r2SCAN gives Sc3SiTe2 [C2/m] a magnetic moment of 0.00 Bohr magnetons per atom.

r2SCAN gives Ba3Al2TiO4(BO3)2F2 [Amm2, orthorhombic] a magnetic moment of 0.00 Bohr magnetons per atom.

r2SCAN+rVV10 predicts that ZrTeSe2 [P21/c] has a magnetic moment of 0.00 Bohr magnetons per atom.

HSE06 predicts that K3BSe3 [P63/m] has a magnetic moment of 0.00 Bohr magnetons per atom.